Calculated properties

gaseous NMe2Pr⁺, doublet, cation of: N,N-dimethylpropylamine by ωB97X-D3(BJ) -> shortest C-H bond length 1.097 Å, longest C-H bond length 1.106 Å, shortest C-C bond length 1.526 Å, longest C-C bond length 1.544 Å, shortest C-N bond length 1.444 Å, longest C-N bond length 1.450 Å